When the aqueous cleavage of the Al-Sb bond of Al(OH)2(H2O)-SbH2 (a cluster model of AlSb) by HCl (3 further explicit waters, etchant at 1 mol/L, its parts already together, a path on which the metal first binds the new group) is calculated with PBE0-D3(BJ)/SMD//B3LYP-D4 (remark: this method missed its lab check; the metal has fewer neighbors than in many solids, so may react far more easily than its film; the metal may hold too few waters; ωB97M-V's barriers on metals are below measured ones), the ΔG‡(25 °C, largest rise from reactants or any earlier minimum) is 43.5 kJ mol⁻¹ and the log₁₀(k_TST/s⁻¹) per bond (25 °C, [preassociated etchant] = 1 M) is 5.2.
When an ordered monolayer of the carboxylic acid C13H26O2 (R-COOH → RCOO* + ½ H2, R = dodecyl) on bare Ru(10-10) surface (4.36 molecules/nm², 1 per cell) is calculated with optB88-vdW on rev-vdW-DF2 geometries (remark: not checked against measurements), the reaction energy per molecule relative to the uncoated surface and gas-phase molecules (negative = favorable) is -3.29 eV.
We ran PBEsol on HSE06 geometries on H in an interstitial position adjacent to a vacancy in germanium (Ge) (at the measured lattice, charge 0, spin 1/2, about Cs symmetry, nucleus: H with 1 Ge at 1.54 Å, part of the defect, 2.75 Å from the atom with the most spin) (remark: probably depends on the cell's size; sensitive to the k-mesh; rough, as it's sensitive to the k-mesh) and found that its isotropic hyperfine constant a of the ¹H nucleus is -0.86 MHz and its T(¹H) (A∥ = A_iso + 2T) is 1.39 MHz.
When S at the O position adjacent to C at the O position in monoclinic hafnium oxide (space group P21/c, #14) (charge +1, spin 1/2, on the O site with 3 Hf at a mean 2.08 Å and the O site with 3 Hf at a mean 2.08 Å, about C1 symmetry, nucleus: Hf with 6 O at 2.04 to 2.23 Å and 1 C at 2.37 Å, 2.37 Å from the atom with the most spin) is calculated with HSE06 (remark: the isotropic part lacks core polarization), the smallest-magnitude principal value of the ¹⁷⁷Hf hyperfine tensor is 58.1 MHz, the ¹⁷⁷Hf principal hyperfine coupling constant (middle by magnitude) is 58.2 MHz and the ¹⁷⁷Hf HFC principal value Aii (greatest in magnitude) is 80.9 MHz.
When (001)-oriented polar orthorhombic ZrO2 (space group Pca2_1) between short-circuited zirconium-terminated ZrB2(0001) electrodes (film: 8 cation layers, single domain, electrodes: AlB2-type ZrB2 strained to film, interfaces: abrupt, polarization reference: cubic fluorite) is calculated with r2SCAN+rVV10 (remark: not checked against measurements; the film became distorted at an interface), the zero-field Pz of the mid-film structure (cubic fluorite reference) is 51.2 μC/cm², the electric displacement field at the center of the film is 50.1 μC/cm², the out-of-plane strain ε33 at the film's midplane (reference: bulk at the same in-plane lattice) is 0.2 % and the mean bulk cation–anion polar displacement along the out-of-plane direction is 0.29 Å.
We ran r2SCAN on chlorine trapped by the aluminum vacancy in Ta2AlC (space group P63/mmc, #194) (chlorine absorbed from gaseous Cl2 at a site bordered by 3 Ta, counting the cost of creating the vacancy by moving one Al to its elemental phase) (remark: not checked against measurements) and found that its solution energy without ZPE correction is 2.68 eV and its heat of solution with zero-point correction is 2.72 eV.
When an ordered monolayer of the thiol C6H5F9S (R-SH → RS* + ½ H2, R = 1H,1H,2H,2H-perfluorohexyl) on bare Cu(100) surface (2.25 molecules/nm², 1 per cell) is calculated with rev-vdW-DF2 (remark: not checked against measurements), the φ (uncoated substrate) is 4.81 eV.
When an N vacancy–O complex in the interface region of SiO2 on Si3N4 (a-Si3N4 side of interface 1, d = 0.7 Å) is calculated with r2SCAN (remark: one site in one model; a metastable level in HSE06; the glass itself may hold the carrier; the same calculation in HSE06 missed its lab check), the (+1/0) charge transition level above the VBM of amorphous Si3N4 is 2.64 eV and the (0/-1) charge transition level above the VBM of amorphous Si3N4 is 2.56 eV.
We ran PBE0-D3(BJ)//ωB97X-D3(BJ) on the gas-phase protolysis TaHBr4 + H2 → TaH2Br3 + HBr (remark: the same calculation in ωB97M-V missed its lab check on transition metals' reaction enthalpies) and found that its reaction enthalpy ΔHr (298 K) is 131.8 kJ mol⁻¹.
We ran r2SCAN+rVV10 on the removal of one surface atom as H2O(g) on hydroxylated α-Al2O3(1-102), with 4.1 terminal OH and 4.1 bridging OH per nm², after adsorbing 6.6 HF per nm² (1.22 nm² cell) (remark: not checked against measurements; a rebuilt layer, which a real surface needn't reach; an upper bound; the starting surface has a lower form) and found that its lowest removal energy found among the sites, with any ligands supplied by the surface is 0.80 eV.
We ran rev-vdW-DF2//r2SCAN+rVV10 on the reaction Si-H* + AlMe2Cl → Si-Me* + AlHMeCl (ligand's swap with surface hydrogen) on Si(100)-(2×1), with one H on each dimer atom (1.18 nm² cell) (remark: not checked against measurements) and found that its adsorption energy E_ads of the reactant (negative = exothermic) is -0.58 eV, its overall reaction energy ΔE (isolated reactants → isolated products) is 0.01 eV, its pre-desorption reaction energy E_rxn (vs. separated reactants) is -0.45 eV and its ΔE for desorption of the volatile product is 0.46 eV.
We ran LC-ωPBE-D3(BJ)/SMD//B3LYP-D4 with no outer waters on the conversion of [Fe(C2H8N2)(H2O)4]²⁺ to [Fe(C2H8N2)2(H2O)2]²⁺ in water with uptake of one C2H8N2 and loss of 2 H2O (ligand, in any protonation state: ethylenediamine) (remark: the same calculation in ωB97M-V/SMD missed its lab check; the method's mean absolute error on like measurements is 10.4 log units) and found that its log10 of the stability constant at 25 °C is 10.7.
When a vacancy of Si next to interstitial H in alpha-quartz SiO2 (space group P3221) (net spin 1 μB at charge 0 and 0 μB at charge -1, in a metastable form at charge -1) is calculated with HISS (remark: other motions may carry the capture; one vibration describes it poorly; such barriers missed their lab check, and real ones can be far lower), the Marcus electron-capture barrier, q = 0 is 0.41 eV.
When interstitial Ar in HfZrO4 (space group P21) (an ordered alloy) is calculated with HSE06 (remark: the guest may have taken a host atom's site; this charge state isn't settled), the distance between Ar and its nearest neighbor Hf in the +2 charge state is 2.44 Å.
We ran r2SCAN on vacancy-mediated migration of Mn in rhenium (Re) (space group P63/mmc, #194) (on the Re sublattice, in a pair with one Re vacancy) and found that its Bader charge on Mn at the saddle point is 0.46 e, its transition-state manganese magnetic moment is 2.69 μ_B, its saddle-point relaxation volume is -5.4 Å³ and its minimum Mn-Re distance at the transition state is 2.52 Å.
We ran HSE06 on r2SCAN geometries on an O atom (bonded to 3 Ga at 1.86 to 1.95 Å) (the lower in coupling of 2 such) in gallium zinc oxide (amorphous, 2 Ga per 1 Zn) (melt-quench model no. 5, without defects) (remark: such values missed their lab check; a learned potential made the glass) and found that its C_Q (e²qQ/h) of ¹⁷O is 5.08 MHz.